{"formula": "one Bi atom on a free-standing graphene membrane with a F-terminated nanopore made by removing one six-membered ring, with 6 rim atoms bearing one F each", "xc": "rev-vdW-DF2 on r²SCAN+rVV10 geometries", "remark": "not checked against measurements; a trap on the path costs more to leave; the highest hop lies on one face, not in the crossing", "ΔE‡ for passage through the sheet, relative to the landing site [eV]": 1.18}
{"formula": "the gas-phase dissociation BF2(NH3)⁺ → BF(NH3) + F⁺", "xc": "ωB97M-V//ωB97X-D3(BJ)", "remark": "not checked against measurements; a structure keeps a stray imaginary mode; a ligand is only loosely held, with no true bond", "energy change on dissociation at 0 K [eV]": 17.61}